First-principles data

gaseous BCl3(NH3), name: amminetrichloroboron by ωB97M-V//ωB97X-D3(BJ) (remark: not checked against measurements; the ion is at best metastable; a dipole-bound anion wouldn't show in this basis) => adiabatic electron affinity for forming the anion as weakly bound fragments -0.32 eV
monoclinic ZrO2 in P21/c, Rh_Zr center, net spin 1 μB at charge 0 and 0 μB at charge -1 by HISS (remark: the host also self-traps holes; such values missed their lab check) => photon energy of vertical emission on hole capture at charge -1, if radiative 1.29 eV, vertical absorption energy for exciting a valence band electron to the defect at charge 0 3.03 eV
pristine molybdenum (110) substrate, N atom (in C6H16NSi; bonded to 2 C and Si) of reacted SiH3(NiPr2) (split into C6H16NSi (on Mo) and H (on Mo)), coverage 0.89 per nm² by PBEsol ΔSCF on r2SCAN+rVV10 geometries (remark: its lab check passed, but had no case like this; other products may be lower) => N 1s core-level binding energy relative to EF (calibrated against one experimental peak) 398.12 eV
gas-phase reaction GaH2(OiPr) → GaH2 + OiPr by a collision-limit estimate on PBE0-D3(BJ) (remark: not checked against measurements) => log₁₀ of the upper-bound high-pressure-limit rate coefficient in s⁻¹ at 200 °C -23.4, log₁₀ of the upper-bound high-pressure-limit rate coefficient in s⁻¹ at 300 °C -16.1, log₁₀ of the upper-bound high-pressure-limit rate coefficient in s⁻¹ at 400 °C -11.0
gaseous HfHCl2, name: dichlorohydridohafnium by ωB97X-D3(BJ) => zero-point energy correction 0.183 eV
cubic AlAs in F-43m, ISF lying in the (111) plane, under 3% tensile strain along the plane's normal, counting the work against that constant stress by r²SCAN => excess volume per unit fault area, ΔV/A 0.018 Å, potential energy offset for electrons across the fault, cation-face side minus anion-face side 0.036 eV
Hf in place of Al at the 180° domain wall on (21-30) in wurtzite AlN, an IDB* with a kink every 2½ cells, whose step moves those kinks, charge +1, one defect per 82 Å² of wall by r2SCAN on r2SCAN+rVV10 geometries (remark: not checked against measurements; uncorrected for its images' field, which can attract the wall) => defect binding energy at the domain wall, where positive values favour binding 0.020 eV, abs(ΔE) between the two domains 0.000 eV
TS2 of the aqueous Si(OH)3-NH2 + H2O reaction assisted by HF (Si–N cleavage, cluster model of SiN_x), 3 further explicit waters, etchant at 1 mol/L, associative path; at this point: Si-N breaks and H transfer by B3LYP-D4/C-PCM => length of the Si–N bond to the leaving group 2.505 Å, imaginary frequency magnitude 143 cm^-1
zinc blende GaAs, migration of the P_As–V_As pair, path: the lowest for long-range travel, charge -1 by r²SCAN => diffusion barrier 2.38 eV
amorphous InGaZnO4 (cooled at 3 K/ps), O atom (bonded to 1 In, 1 Ga and 2 Zn; 2.91 Å from the defect) at an O vacancy (charge 0; the missing O was bonded to 3 In and 1 Zn; nearest metals In at 1.4 Å, In at 2.0 Å, In at 2.7 Å, Zn at 2.7 Å and Ga at 3.1 Å) by r²SCAN (remark: not checked against measurements; a learned potential made the glass; it may ionize in a larger cell; with the core hole its sign may differ) => O 1s binding energy shift in the initial-state approximation, relative to the O mean in the pristine film 0.70 eV, O 1s binding energy shift without final-state effects, relative to the same atom in the absence of the defect 0.26 eV
diffusion of the Sc vacancy along the Σ5 (310)[001] symmetric tilt grain boundary in L12 Al3Sc by PBEsol (remark: not checked against measurements) => segregation energy relative to the same defect in bulk Al3Sc (negative = favourable) -0.52 eV
gas-phase reaction POCl3 → PCl3 + O by CCSD(T)//PBE0-D3(BJ) (remark: not checked against measurements) => bond dissociation energy at 298 K (as an enthalpy) 507.2 kJ/mol
gas-phase reaction MoF4(OH) → MoF3(OH) + F by a collision-limit estimate on ωB97M-V//PBE0-D3(BJ) (remark: not checked against measurements) => log₁₀ of the upper-bound high-pressure-limit rate coefficient in s⁻¹ at 200 °C -27.8, log₁₀ of the upper-bound high-pressure-limit rate coefficient in s⁻¹ at 300 °C -19.9, log₁₀ of the upper-bound high-pressure-limit rate coefficient in s⁻¹ at 400 °C -14.3
the gas-phase reaction TiI4 + H2S → TiI3(SH) + HI by transition-state theory on PBE0-D3(BJ) (remark: not checked against measurements; the barrier from the reactants' complex may be much higher) => lg(k′/s⁻¹) at 200 °C and 100 Pa coreactant partial pressure, pseudo-first-order -4.1, lg(k′/s⁻¹) at 300 °C and 100 Pa coreactant partial pressure, pseudo-first-order -2.8, lg(k′/s⁻¹) at 400 °C and 100 Pa coreactant partial pressure, pseudo-first-order -1.8
gaseous CuCl(CO), name: carbonylchlorocopper by ωB97M-V without VV10//ωB97X-D3(BJ) (remark: not checked against measurements) => mean electronic polarisability at zero frequency 7.79 Å3
clean (111) surface of copper, Hf(NO3)4 adsorbed on a full inhibitor layer of acetic acid (bound by AcOH → C2H3O2* + ½ H2; 6.7 per nm²), 1.48 nm² cell by transition-state theory on r2SCAN+rVV10 (remark: not checked against measurements; the adsorbed precursor has a lower state, perhaps behind a barrier; with estimated vibrations) => Arrhenius activation energy for molecular desorption (250 °C) 0.52 eV, log10 of the frequency factor for molecular desorption in s⁻¹ at 250 °C 17.7, log10 of the molecular desorption rate constant in s⁻¹ at 150 °C 11.4, log10 of the molecular desorption rate constant in s⁻¹ at 250 °C 12.6
hexagonal Ti in P63/mmc, shear displacement of 1/3[1-100] across the (0001) slip plane, under 2% compressive biaxial strain in the plane by r²SCAN (remark: not checked against measurements; this method probably overstates the magnetism) => unstable stacking-fault energy, relaxed only along the normal 444 mJ/m², u_max/u_slip on the γ-line, with relaxation only perpendicular to the slip plane 0.74, theoretical shear strength from the maximum slope of the γ-surface slip path, with relaxation only perpendicular to the slip plane 6.31 GPa, γ-surface energy at the full slip vector, atoms relaxed only perpendicular to the slip plane 331 mJ/m²
cubic C in Fd-3m, Pt_C center, charge -1, 3 unpaired electrons, no free-carrier scattering by PBEsol (partly with r2SCAN force constants) + T-matrix and Boltzmann transport (remark: the same calculation in r2SCAN missed its lab check on dopants that give free carriers; leaves out scattering by the defect's spin or reorientation; rough, as it's largely extrapolated to long waves; from a small supercell, whose images affect the defect strongly) => lattice thermal conductivity at room temperature for a defect concentration of 1 × 10²¹ cm⁻³ 84.6 W/m·K
Al in Fm-3m, free-standing 5.07 nm thick (111) film, 22 atomic layers, 300 K, current along [10-1], by projection on atomic spheres by r²SCAN => fraction of the ballistic conductance carried by surface states (more than 75% of their weight within 5 Å of the surface) 0.0 %
bare TiN(100), O atom (in CH3O2S; bonded to S, and to Ti of the surface; one of 2 alike) of reacted MeSO3H (split into CH3O2S (on Ti) and OH (on Ti)), coverage 0.86 per nm² by r2SCAN+rVV10 (remark: other products may be lower) => d_O-S 1.53 Å, adsorbate–surface O–Ti bond length 2.08 Å, height above the topmost non-hydrogen atom of the adsorbate-free surface 2.1 Å
Si2N2O, recoiling N atom, sinoite structure, axes c < b < a, bonded to 3 Si, 200-atom cell at 0 K, kicked along [0.34 0.45 -1], 51° from pointing at a bonded neighbour, on a line that passes 1.3 Å from the Si atom 1.1 Å ahead by r2SCAN molecular dynamics (remark: this method missed its lab check in oxides; from the kinematics of one head-on collision with a free atom) => minimum incident Xe ion energy to transfer the threshold displacement energy (any surviving defect) 47.1 eV, threshold electron energy for any lasting knock-on damage 95.7 keV
system of two uncharged Ru atoms in free space, lowest electronic state found, classical scattering by the repulsive part of the potential, by centre-of-mass energy by scalar-relativistic r2SCAN (remark: not checked against measurements) => elastic momentum-transfer cross section Qm at 100 eV 4.41 Å², elastic momentum-transfer cross section Qm at 300 eV 2.99 Å², elastic momentum-transfer cross section Qm at 1000 eV 1.78 Å², elastic momentum-transfer cross section Qm at 3000 eV 0.968 Å²
gas-phase reaction Si(SiH3)(NMe2)3 → Si(NMe2)3 + SiH3 by ωB97M(2)//PBE0-D3(BJ) => bond dissociation energy at 298 K (as an enthalpy) 325.8 kJ/mol
ion-pair process e⁻ + SnCl2(AsH3) → [SnCl2]⁻ + [AsH3]⁺ + e⁻ (gas phase) by ωB97M-V//ωB97X-D3(BJ) (remark: not checked against measurements) => thermochemical reaction threshold ΔE(0 K) 8.43 eV
fluorine interstitial at the coincident-site interface joining NiAl(110) to the Ta-terminated WC-type TaN(0001) face, most stable site, one solute atom per 1.51 nm², matched at 13:20 surface cells, rotated by 16.1°, TaN strained by 1.5% and -0.6% by r²SCAN (remark: an idealized interface, with no sites tried inside the TaN) => minimum F-Ta distance from the solute 2.03 Å, minimum F-Al distance from the solute 2.27 Å, minimum F-N distance from the solute 2.60 Å, atomic volume of the F solute (Voronoi) 11.0 Å3
a-Si3N4 with 4.3 NH2/nm² and 4.3 NH/nm², reaction N-H* + HfCp(OMe)3 → N-Hf(OMe)3* + CpH (HfCp(OMe)3 = (cyclopentadienyl)trimethoxohafnium), 1.16 nm² cell by ωB97M-V//r2SCAN+rVV10 (remark: r2SCAN+rVV10 missed its lab check on barriers; its edge-sharing tetrahedra may be unusually reactive; one patch of a glass that a learned potential made; the slab has a lower form) => energy barrier with respect to the adsorbed state 1.56 eV, apparent activation energy relative to the separated reactants 0.10 eV
wurtzite GaN with O replacing N at the 180° domain wall on (21-30), an IDB* with a kink every 2½ cells, whose step moves those kinks, charge +1, one defect per 87 Å² of wall by LDA on r2SCAN+rVV10 geometries (remark: not checked against measurements; uncorrected for its images' field, which can attract the wall) => migration barrier for the domain-wall step through the defect, easier direction 0.969 eV, barrier to the wall stepping through the defect in the less favorable direction 0.970 eV, overall energy barrier for the domain wall to pass the defect, easier direction 1.343 eV, maximum cumulative energy rise as the domain wall passes the defect, harder direction 1.372 eV
ZrO2 (polar orthorhombic Pca2₁) doped with Sr on 3.12% of the cation sublattice and charge-balanced by vacancies on 1.56% of O sites, (001) film at +2% biaxial strain, one quasi-random Zr31SrO63 cell, uniform polarization reversal with the polar and spacer layers swapping roles by r²SCAN (remark: the same calculation in r2SCAN+rVV10 missed its lab check; real films switch at far lower fields) => intrinsic switching field from the maximum slope of the energy path, forward 21.5 MV/cm, backward intrinsic coercive field (maximum-slope estimate from the switching path) 15.7 MV/cm
gaseous IrCp(CO)(NCMe), name: (acetonitrile)(carbonyl)(cyclopentadienyl)iridium by ωB97X-D3(BJ) => zero-point energy correction 3.840 eV
atomic H adsorbed on bare NiSi(010), in the setting Pnma, whose b is the shortest axis, coverage 0.89 per nm² by RPBE (remark: the thin slab distorts; the surface is metastable, as it has a lower form) => length of the shortest adsorbate-to-surface H-Si bond 1.51 Å
methylated amorphous SiO2 (a model of SiOCH), with 2.8 Si-CH3 and 1.4 OH per nm², reaction O-H* + Ru(EtCp)2 → O-Ru(EtCp)* + EtCpH (Ru(EtCp)2 = bis(ethylcyclopentadienyl)ruthenium) at a full inhibitor layer of butylphosphonic acid (bound by BuPO3H2 + OH* → PC4H10O3* + H2O; 0.7 per nm²), 1.45 nm² cell by r2SCAN+rVV10 (remark: one patch of a glass that a learned potential made; the slab may have a lower form) => Bader charge of the reacting O atom at the transition state -1.44 e, Bader charge of the reacting H atom at the transition state 0.42 e, Bader charge of the reacting Ru atom at the transition state 0.81 e, Bader charge of the reacting C atom at the transition state -0.18 e
aqueous cleavage of the Si-O bond of Si(C2H5)(OH)2-OSiH3 (a cluster model of a low-k film or a silane's monolayer) by HF, 3 further explicit waters, etchant at 1 mol/L, associative path by r2SCAN-D4/SMD//B3LYP-D4 (remark: this method missed its lab check) => Gibbs free energy barrier at 25 °C (largest rise from the reactants or any preceding minimum) 61.7 kJ/mol, log10(k_Eyring/s⁻¹) per bond at 25 °C with 1 mol/L etchant 2.0